Calculated properties

According to DD-PBE0 on HSE06 geometries, interstitial Si in zinc-blende SiGe [F-43m] (an ordered alloy, charge +1, spin 1/2, about C1 symmetry, nucleus: Ge with 5 Si at 2.39 to 2.76 Å and 2 Ge at 2.49 to 2.77 Å, part of the defect, 2.39 Å from the atom with the most spin) (remark: this charge is never the stable one; sensitive to the k-mesh; rough, as it's sensitive to the k-mesh; the isotropic part lacks core polarization) has an isotropic ⁷³Ge hyperfine constant of 2.94 MHz and a b(⁷³Ge) (hyperfine tensor with A∥ = a + 2b) of -5.08 MHz.
At the DD-PBE0 on HSE06 geometries level, the divacancy in diamond-cubic Ge [#227] (at the measured lattice, charge -2, spin 1, about C2h symmetry, nucleus: Ge with 4 Ge at 2.45 to 2.51 Å, 4.0 Å from the atom with the most spin, mean of 4 alike) (remark: the ground state is unsure; probably depends on the cell's size; the isotropic part lacks core polarization) shows an isotropic ⁷³Ge hyperfine constant of -4.95 MHz and a b(⁷³Ge) (hyperfine tensor with A∥ = a + 2b) of -0.60 MHz.
At the DD-PBE0 on HSE06 geometries level, the complex formed by H in an interstitial position and a substitutional Ge impurity at the Al site in α-Al2O3 [#167] (charge +1, spin 1/2, about C1 symmetry, nucleus: Ge with 5 O at 1.82 to 2.14 Å, part of the defect and with the most spin) (remark: this charge is never the stable one; the isotropic part lacks core polarization) shows an isotropic ⁷³Ge hyperfine constant of -1443 MHz and a b(⁷³Ge) (hyperfine tensor with A∥ = a + 2b) of -8.12 MHz.
At the HSE06 level, the complex formed by a substitutional N impurity at the O site and a substitutional Ge impurity at the Si site in alpha-quartz SiO2 [#154] (charge 0, spin 1/2, about C1 symmetry, nucleus: Ge with 3 O at 1.73 Å and 1 N at 1.80 Å, part of the defect, 1.8 Å from the atom with the most spin) (remark: the isotropic part lacks core polarization) shows an isotropic ⁷³Ge hyperfine constant of 22.6 MHz and a b(⁷³Ge) (hyperfine tensor with A∥ = a + 2b) of -0.65 MHz.
At the DD-PBE0 on HSE06 geometries level, a substitutional N impurity at the O site in rutile GeO2 (charge 0, spin 1/2, about C2v symmetry, nucleus: Ge with 6 O at 1.88 to 1.91 Å, 4.35 Å from the atom with the most spin) (remark: the isotropic part lacks core polarization) shows an isotropic ⁷³Ge hyperfine constant of 1.19 MHz and a b(⁷³Ge) (hyperfine tensor with A∥ = a + 2b) of 0.03 MHz.
According to DD-PBE0 on HSE06 geometries, the complex formed by O in an interstitial position and a substitutional Ge impurity at the Si site in beta-Si3N4 (charge -1, spin 1/2, about C1 symmetry, nucleus: Ge with 4 N at 1.82 to 1.83 Å, part of the defect, 2.71 Å from the atom with the most spin) (remark: this charge is never the stable one; the isotropic part lacks core polarization) has an isotropic ⁷³Ge hyperfine constant of 0.20 MHz and a b(⁷³Ge) (hyperfine tensor with A∥ = a + 2b) of -0.16 MHz.
According to PBEsol on HSE06 geometries, the complex formed by Fe in an interstitial position and a substitutional Ge impurity in c-Si (charge +1, spin 3/2, about Cs symmetry, nucleus: Ge with 4 Si at 2.39 to 2.43 Å and 1 Fe at 2.83 Å, part of the defect, 2.83 Å from the atom with the most spin) (remark: the isotropic part lacks core polarization) has an isotropic ⁷³Ge hyperfine constant of -2.61 MHz and a b(⁷³Ge) (hyperfine tensor with A∥ = a + 2b) of 0.27 MHz.